First-principles data

1. w-BN [P63mc], (11-20) surface, ending in BN over BN: r2SCAN surface energy 2.4 J/m2
2. Ag2PbInBr8 [P2/m]: r2SCAN+rVV10 nearest neighbours (In–Br) 2.68 Å, nearest neighbours (Ag–Br) 2.69 Å, nearest neighbours (Pb–Br) 2.92 Å
3. Ba2BiAlS5(130) [Cmc2_1], terminated by S over 2 S and S, from the bulk band edges: r2SCAN+rVV10 electron affinity 3.5 eV
4. ZrVP(100) [Pnma], terminated by Zr over V: r2SCAN outer atoms move out from slab middle (Zr) -0.18 Å